First-principles data

Ca<sub>10</sub>VO<sub>4</sub>(PO<sub>4</sub>)<sub>5</sub>F<sub>2</sub> (Pm) was studied in r2SCAN meta-GGA, where its distance to the next valence band equals 0.02 eV.
Y2Fe2Rh2IrB4 (Fmmm) was studied in r2SCAN meta-GGA, where its calculated band gap equals 0.00 eV.
α-tantalum oxyphosphate was studied in r2SCAN meta-GGA, where its distance to the next valence band equals 0.00 eV.
Within r2SCAN meta-GGA, CoRh<sub>5</sub> (Pmmm) is found to have a magnetic moment of 0.00 μB per atom.
Within r2SCAN meta-GGA, GaPO4 (C2221) is found to have a mean Bader charge (Ga) of 2.07 e, a mean Bader charge (P) of 3.91 e and a mean Bader charge (O) of -1.50 e.
Within r2SCAN meta-GGA, Y2HfIr4Si3 (P-4m2) is found to have a reflectance (450 nm) of 44 %, a reflectance (550 nm) of 44 %, a reflectance (633 nm) of 43 % and a reflectance (650 nm) of 44 %.
Within r2SCAN meta-GGA, Ta<sub>2</sub>RhGa<sub>3</sub> (P6<sub>3</sub>/mmc) is found to have a wavelength (dip in reflectance) of 540 nm and a reflectance (dip in reflectance) of 46 %.
Within r2SCAN meta-GGA, V2AsN (P63/mmc) is found to have a colour CIELAB (L*) of 81, a colour CIELAB (a*) of -3, a colour CIELAB (b*) of 6 and a colour CIELAB (C*) of 7.
Within r2SCAN+rVV10, Pa(HPO<sub>3</sub>)<sub>2</sub> (P-3m1) is found to have a nearest neighbours (H–P) of 1.40 Å, a nearest neighbours (P–O) of 1.53 Å and a nearest neighbours (Pa–O) of 2.26 Å.
KY(TeO<sub>3</sub>)<sub>2</sub> (Pnma) was studied in r2SCAN meta-GGA, where its electrons per atom (filled shells, Te 5p) equals 2.0, its band centre from the valence band top (filled shells, Te 5p) equals -4.07 eV, its electrons per atom (filled shells, O 2p) equals 5.0 and its band centre from the valence band top (filled shells, O 2p) equals -2.31 eV.
Within r2SCAN+rVV10, C<sub>30</sub>H<sub>18</sub>N<sub>4</sub>O<sub>6</sub> (P1) is found to have an electron effective mass of 6.00 electron masses.
Within r2SCAN+U, V2OF5 (P1) is found to have a bulk modulus of 29 GPa.
Within r2SCAN meta-GGA, Ag(AsF<sub>6</sub>)F (Imma) is found to have a field gradient Vzz (Ag) of 17.9 ×10²¹ V/m², a field gradient's asymmetry (Ag) of 0.10, a field gradient Vzz (As) of -7.08 ×10²¹ V/m², a field gradient's asymmetry (As) of 0.10, a quadrupole coupling size (As) of 53.2 MHz and a highest NQR line (As) of 26.6 MHz.
Within r2SCAN meta-GGA, Sr<sub>2</sub>PdSn<sub>2</sub>O<sub>8</sub> (C2/m) is found to have a distance to the next valence band of 0.07 eV.
Within r2SCAN meta-GGA, La<sub>2</sub>Ni<sub>4</sub>GaSi (P-3m1) is found to have a permittivity at 633 nm (ε1) of -4.0 and a permittivity at 633 nm (ε2) of 15.
Within r2SCAN+rVV10, PbGa2UCl8 (P2/m) is found to have an energy above hull of 140 meV/atom, a cohesive energy of 3.62 eV/atom, a density of 3.93 g/cm³ and a formation energy with spin-orbit coupling of -1.456 eV/atom.